{"compound": "a-Ga-Zn-O (cation ratio Ga:Zn = 2:1)", "system": "Ga atom (bonded to 4 O; 2.55 Å from the defect) at interstitial H (charge -1; as H on metal; nearest metals Ga at 1.6 Å, Ga at 2.5 Å, Ga at 2.9 Å, Ga at 3.0 Å and Ga at 3.2 Å)", "method": "r2SCAN meta-GGA", "remark": "not checked against measurements; a learned potential made the glass; usually not the lowest form at this charge; without the cell's charged background, about 0.2 eV higher per unit of positive charge; with the core hole its sign may differ", "initial-state Ga 1s core-level binding energy shift relative to the Ga average in the defect-free film [eV]": -0.25, "change in the atom's initial-state Ga 1s binding energy on introducing the defect [eV]": -0.15}
{"compound": "Ga₂O₃ in the amorphous phase", "system": "Ga atom (bonded to 5 O; to 6 O without the defect; 2.92 Å from the defect) at interstitial H (charge -1; as a hydroxyl; nearest metals Ga at 2.3 Å, Ga at 2.3 Å, Ga at 2.4 Å, Ga at 2.5 Å and Ga at 2.9 Å)", "method": "r2SCAN meta-GGA", "remark": "not checked against measurements; a learned potential made the glass; metals trap two of the electrons; includes a lasting rearrangement of the glass; without the cell's charged background, about 0.2 eV higher per unit of positive charge; with the core hole its sign may differ", "initial-state Ga 1s core-level binding energy shift relative to the Ga average in the defect-free film [eV]": 0.45, "change in the atom's initial-state Ga 1s binding energy on introducing the defect [eV]": -0.04}
{"compound": "a-In-Ga-O (cation ratio In:Ga = 1:2)", "system": "Ga atom (bonded to 4 O; to 5 O without the defect; 3.68 Å from the defect) at interstitial H (charge -1; as H on metal; nearest metals Ga at 1.6 Å, In at 2.5 Å, Ga at 2.7 Å, Ga at 2.8 Å and In at 3.5 Å)", "method": "r2SCAN meta-GGA", "remark": "not checked against measurements; a learned potential made the glass; usually not the lowest form at this charge; includes a lasting rearrangement of the glass; without the cell's charged background, about 0.2 eV higher per unit of positive charge; with the core hole its sign may differ", "initial-state Ga 1s core-level binding energy shift relative to the Ga average in the defect-free film [eV]": 0.09, "change in the atom's initial-state Ga 1s binding energy on introducing the defect [eV]": -0.07}
{"compound": "a-Ga-Zn-O (cation ratio Ga:Zn = 1:1)", "system": "Ga atom (bonded to 4 O; 3.40 Å from the defect) at an O vacancy with one H 2.8 Å away (charge -1; as H on metal; the missing O was bonded to 2 Ga and 1 Zn; the metals nearest to the vacant site are Ga at 1.5 Å, Zn at 1.9 Å, Ga at 2.1 Å, Zn at 3.3 Å and Ga at 3.4 Å)", "method": "r2SCAN meta-GGA", "remark": "not checked against measurements; a learned potential made the glass; metals trap two of the electrons; without the cell's charged background, about 0.2 eV higher per unit of positive charge; with the core hole its sign may differ", "initial-state Ga 1s core-level binding energy shift relative to the Ga average in the defect-free film [eV]": -0.10, "change in the atom's initial-state Ga 1s binding energy on introducing the defect [eV]": -0.29}
{"compound": "a-Ga-Zn-O (cation ratio Ga:Zn = 5:1)", "system": "Ga atom (bonded to 5 O; 3.07 Å from the defect) at interstitial H (charge +1; as a hydroxyl; nearest metals Ga at 2.4 Å, Ga at 2.4 Å, Ga at 2.8 Å, Ga at 3.0 Å and Ga at 3.1 Å)", "method": "r2SCAN meta-GGA", "remark": "not checked against measurements; a learned potential made the glass; without the cell's charged background, about 0.2 eV higher per unit of positive charge; with the core hole its sign may differ", "initial-state Ga 1s core-level binding energy shift relative to the Ga average in the defect-free film [eV]": 0.08, "change in the atom's initial-state Ga 1s binding energy on introducing the defect [eV]": 0.24}
{"compound": "amorphous InGaZnO4 of low density (5.24 g/cm³)", "system": "Ga atom (bonded to 4 O; 2.85 Å from the defect) at an O vacancy with one H 2.8 Å away (charge -1; as H on metal; the missing O was bonded to 2 Ga and 2 Zn; the metals nearest to the vacant site are Ga at 1.5 Å, Ga at 1.6 Å, Zn at 2.5 Å, Zn at 2.8 Å and Ga at 3.6 Å)", "method": "r2SCAN meta-GGA", "remark": "not checked against measurements; a learned potential made the glass; metals trap two of the electrons, and in HSE06 such forms are almost never as stable as charge +1; without the cell's charged background, about 0.2 eV higher per unit of positive charge; with the core hole its sign may differ", "initial-state Ga 1s core-level binding energy shift relative to the Ga average in the defect-free film [eV]": -0.02, "change in the atom's initial-state Ga 1s binding energy on introducing the defect [eV]": -0.09}
{"compound": "amorphous indium gallium zinc oxide with an atomic ratio of In:Ga:Zn = 1:4:1", "system": "Ga atom (bonded to 5 O; 3.85 Å from the defect) at an O vacancy (charge 0; the missing O was bonded to 2 Ga; nearest metals Ga at 1.7 Å, Ga at 1.7 Å, Zn at 2.7 Å, Ga at 2.9 Å and Zn at 3.1 Å)", "method": "r2SCAN meta-GGA", "remark": "not checked against measurements; a learned potential made the glass; with the core hole its sign may differ", "initial-state Ga 1s core-level binding energy shift relative to the Ga average in the defect-free film [eV]": 0.08, "change in the atom's initial-state Ga 1s binding energy on introducing the defect [eV]": 0.12}
{"compound": "a-In-Ga-O (cation ratio In:Ga = 1:1)", "system": "Ga atom (bonded to 5 O; 3.75 Å from the defect) at interstitial H (charge +1; as a hydroxyl; nearest metals In at 2.5 Å, Ga at 2.5 Å, Ga at 2.7 Å, Ga at 3.1 Å and Ga at 3.1 Å)", "method": "r2SCAN meta-GGA", "remark": "not checked against measurements; a learned potential made the glass; includes a lasting rearrangement of the glass; without the cell's charged background, about 0.2 eV higher per unit of positive charge; with the core hole its sign may differ", "initial-state Ga 1s core-level binding energy shift relative to the Ga average in the defect-free film [eV]": 0.06, "change in the atom's initial-state Ga 1s binding energy on introducing the defect [eV]": 0.14}
{"compound": "amorphous In-Ga oxide (In:Ga = 1:5)", "system": "Ga atom (bonded to 5 O; 3.53 Å from the defect) at interstitial H (charge -1; as H on metal; nearest metals Ga at 1.9 Å, In at 1.9 Å, Ga at 3.0 Å, Ga at 3.2 Å and Ga at 3.5 Å)", "method": "r2SCAN meta-GGA", "remark": "not checked against measurements; a learned potential made the glass; usually not the lowest form at this charge; without the cell's charged background, about 0.2 eV higher per unit of positive charge; with the core hole its sign may differ", "initial-state Ga 1s core-level binding energy shift relative to the Ga average in the defect-free film [eV]": 0.01, "change in the atom's initial-state Ga 1s binding energy on introducing the defect [eV]": 0.20}